RPBE//rev-vdW-DF2 gives CH3NCH2(ads) → CH3NCH(ads) + H(ads) on C54-TiSi2(131) (Si/Ti termination, a < b < c) an activation barrier from the adsorbed reactant of 0.70 eV and an energy of the transition state relative to the gas-phase reactant of -0.54 eV. r2SCAN+rVV10 gives 1L-In2S3 (α-In2Se3 type) (at +4% biaxial strain, in a form with sixfold metals and the middle anion moved along a lattice vector, on the polar form's lattice) (remark: not checked against measurements) an energy relative to the polar form of 83.38 meV per 5-atom cell.